DFT results

[r2SCAN] a-GaZnO (Ga:Zn = 2:1), Ga atom (bonded to 4 O; 3.52 Å from the defect) at an O vacancy (charge 0; the missing O was bonded to 2 Ga and 1 Zn; nearest metals Ga at 1.4 Å, Ga at 1.7 Å, Zn at 2.1 Å, Ga at 3.5 Å and Ga at 3.8 Å) (remark: not checked against measurements; a learned potential made the glass; with the core hole its sign may differ): initial-state Ga 1s binding-energy shift (relative to its element's mean in the defect-free film) = 0.03 eV, initial-state Ga 1s binding-energy shift (relative to the same atom without the defect) = 0.04 eV
[r2SCAN] amorphous multicomponent oxide with In, Ga and Zn cations in a mole ratio of 1:4:1, Ga atom (bonded to 4 O; to 6 O without the defect; 3.99 Å from the defect) at interstitial H (charge -1; as a hydroxyl; nearest metals Ga at 2.5 Å, In at 2.7 Å, In at 2.8 Å, In at 3.2 Å and Ga at 3.2 Å) (remark: not checked against measurements; a learned potential made the glass; metals trap two of the electrons, and in HSE06 such forms are almost never as stable as charge +1; without the cell's charged background, about 0.2 eV higher per unit of positive charge; with the core hole its sign may differ): initial-state Ga 1s binding-energy shift (relative to its element's mean in the defect-free film) = 0.25 eV, initial-state Ga 1s binding-energy shift (relative to the same atom without the defect) = 0.26 eV
[r2SCAN] a-Ga2O3, Ga atom (with a share of the trapped electrons; neighbours O at 1.86, 1.87, 2.03 and 2.28 Å; nearest metal Ga at 2.40 Å; 3.0 Å from the defect) at interstitial H (charge -1; as a hydroxyl; nearest metals Ga at 2.3 Å, Ga at 2.3 Å, Ga at 2.4 Å, Ga at 2.5 Å and Ga at 2.9 Å) (remark: not checked against measurements; a learned potential made the glass; metals trap two of the electrons; includes a lasting rearrangement of the glass; without the cell's charged background, about 0.2 eV higher per unit of positive charge; with the core hole its sign may differ): initial-state Ga 1s binding-energy shift (relative to its element's mean in the defect-free film) = -0.28 eV, initial-state Ga 1s binding-energy shift (relative to the same atom without the defect) = 0.20 eV
[r2SCAN] amorphous Ga-Zn oxide (Ga:Zn = 5:1), Ga atom (with a share of the trapped electrons; neighbours O at 1.87, 1.89 and 1.95 Å; nearest metal Ga at 2.43 Å; 1.6 Å from the defect) at an O vacancy holding one H (charge -1; as H on metal; the missing O was bonded to 3 Ga and 1 Zn; nearest metals Ga at 1.6 Å, Ga at 1.7 Å, Ga at 2.3 Å, Zn at 2.6 Å and Ga at 3.4 Å) (remark: not checked against measurements; a learned potential made the glass; metals trap two of the electrons; without the cell's charged background, about 0.2 eV higher per unit of positive charge; with the core hole its sign may differ): initial-state Ga 1s binding-energy shift (relative to its element's mean in the defect-free film) = -0.28 eV, initial-state Ga 1s binding-energy shift (relative to the same atom without the defect) = -0.27 eV